Computed values

| formula | symmetry | functional | result |
|---|---|---|---|
| C1 Se2 V2 | P-3m1, trigonal | r2SCAN+rVV10 | slope of ln(magnetic moment) vs. ln(volume) 9.77; K 53.0 GPa |
| La1 Rh2 Sb1 Sn1 | P4/nmm, tetragonal | r2SCAN | slope of ln(magnetic moment) vs. ln(volume) 6.25; K 120 GPa |
| Fe1 Sc1 Si2 Zr1 | C2/m, monoclinic | r2SCAN | slope of ln(magnetic moment) vs. ln(volume) 2.20; K 127 GPa |
| Fe14 Ir1 Rh1 | P4/mmm, tetragonal | r2SCAN | slope of ln(magnetic moment) vs. ln(volume) 0.54; K 189 GPa |
| Ag1 Mg12 Sc3 | P4/mmm, tetragonal | r2SCAN | slope of ln(magnetic moment) vs. ln(volume) 0.48; K 46.4 GPa |
| Cu8 O7 | Cm, monoclinic | r2SCAN | slope of ln(magnetic moment) vs. ln(volume) 0.31; K 119 GPa |
| Ru5 V4 Zr1 | P4/mmm, tetragonal | r2SCAN | slope of ln(magnetic moment) vs. ln(volume) 5.25; K 231 GPa |
| Fe3GaSn2 | P6/mmm | r2SCAN | slope of ln(magnetic moment) vs. ln(volume) 0.91; K 107 GPa |
| Cd1 Eu1 Sn1 | P63mc, hexagonal | r2SCAN | slope of ln(magnetic moment) vs. ln(volume) -0.02; K 44.4 GPa |
| Al1 S5 Sr2 Zr1 | Cmc21, orthorhombic | r2SCAN | slope of ln(magnetic moment) vs. ln(volume) 1.99; K 51.8 GPa |
| Ti3CoIr2Ga2Al | Amm2 | r2SCAN | slope of ln(magnetic moment) vs. ln(volume) 3.34; K 186 GPa |
| Ti4 W1 Zn3 | P4/mmm, tetragonal | r2SCAN | slope of ln(magnetic moment) vs. ln(volume) 2.49; K 130 GPa |
| Co3 Ru1 Sc4 | P4/mmm, tetragonal | r2SCAN | slope of ln(magnetic moment) vs. ln(volume) 2.04; K 106 GPa |
| Cr3 Ga1 Ni12 | P4/mmm, tetragonal | r2SCAN | slope of ln(magnetic moment) vs. ln(volume) 2.12; K 196 GPa |
| Hf2Co3Ni | R-3m | r2SCAN | slope of ln(magnetic moment) vs. ln(volume) 1.70; K 173 GPa |
| NbVCu | P21/m | r2SCAN | slope of ln(magnetic moment) vs. ln(volume) 7.76; K 162 GPa |
| Cr1 P4 Ta1 | Cm, monoclinic | r2SCAN | slope of ln(magnetic moment) vs. ln(volume) 4.72; K 131 GPa |
| Al1 Ba2 Mg4 Zn3 | P-4m2, tetragonal | r2SCAN | slope of ln(magnetic moment) vs. ln(volume) -0.80; K 33.5 GPa |
| In2 Ti1 V1 | P4/mmm, tetragonal | r2SCAN | slope of ln(magnetic moment) vs. ln(volume) 1.28; K 91.6 GPa |
| Fe3 Ga16 Y4 | P4/mmm, tetragonal | r2SCAN | slope of ln(magnetic moment) vs. ln(volume) 1.45; K 84.9 GPa |
| Ni1 Y3 | Pnma, orthorhombic | r2SCAN | slope of ln(magnetic moment) vs. ln(volume) 1.21; K 51.3 GPa |
| Mn1 Sn2 | I4/mcm, tetragonal | r2SCAN | slope of ln(magnetic moment) vs. ln(volume) 0.78; K 56.0 GPa |
| La7YCo3 | P3m1 | r2SCAN | slope of ln(magnetic moment) vs. ln(volume) 2.91 |
| Mn1 Rh1 Zn4 | Immm, orthorhombic | r2SCAN | slope of ln(magnetic moment) vs. ln(volume) 0.39; K 132 GPa |